| crystal | space group | system | functional | remark | smallest-magnitude principal value of the ⁹¹Zr hyperfine tensor [MHz] | zirconium-91 principal hyperfine coupling (intermediate in magnitude) [MHz] | A(⁹¹Zr) principal value (largest in magnitude) [MHz] |
|---|---|---|---|---|---|---|---|
| monoclinic ZrO2 | P21/c | C on O's site, charge +2, spin 1, on the O site with 3 Zr at a mean 2.09 Å, about C1 symmetry, nucleus: Zr with 6 O at 2.03 to 2.19 Å and 1 C at 2.40 Å, 2.4 Å from the atom with the most spin | HSE06 | this charge is never the stable one; the ground state is unsure; the isotropic part is numerically unsure by about 3 MHz; the isotropic part lacks core polarization | -3.20 | 12.6 | 13.8 |